Computed values

[r2SCAN+U+rVV10] NaNi2ScO6 [C2/m]: computed VBM–CBM gap = 1.65 eV
[r2SCAN] Bi6CdO4(PO4)4(001) surface [P-1], against: InP (remark: about 1.3 eV more on a face of like energy): semilocal IP = 6.02 eV, semi-local DFT electron affinity (EA) = 1.93 eV
[HSE06] ordered Mg0.375Cd0.625O [R-3m]: computed minimum direct band gap = 1.63 eV, computed band gap with SOC = 1.62 eV
[HSE06 with spin-orbit coupling where it matters, at 300 K] Mg3In2AlP3Se2S [Pmn2_1], carriers: holes: HSE06 density-of-states hole mass m_dh = 1.29 m0
[HSE06] Ca3MgCdO5 [P3m1]: electron complexity factor (HSE06) = 1.1, HSE06 conduction-band effective mass in the light-mass direction = 0.37 m0, effective mass m* of electrons along the axis of largest mass from the HSE06 hybrid functional = 1.23 m0, minimum same-k energy spacing from the lowest conduction band to the next near the conduction band minimum in HSE06 = 1.55 eV, assured electron complexity factor (HSE06) = 1.1, assured electron density-of-states effective mass (HSE06) = 0.51 m0
[r2SCAN+rVV10] Sr5Sb2As [Pnma] (remark: the magnetic order is undecided): net spin moment = 0.12 μB per atom
[r2SCAN] Mo3ReSi8 [C2/m]: bulk elastic modulus = 225 GPa
[r2SCAN] ZrNi3P3 [I4/mmm], (107) surface, no spin: surface energy = 0.97 J/m²
[r2SCAN] La3VO7 [Pnma]: cell volume per atom = 14.5 Å3/atom
[r2SCAN] Pa3AsN4 [Cmcm]: net spin moment = 0.00 μB per atom
[r2SCANh] Al4Si3O12 [I222]: computed minimum direct band gap = 7.05 eV, density = 3.74 g/cm3, E_hull (compound itself excluded from the hull) = 82 meV per atom
[HSE06] Lu3V7SbSiO24 [P1]: enthalpy of formation = -2.65 eV per atom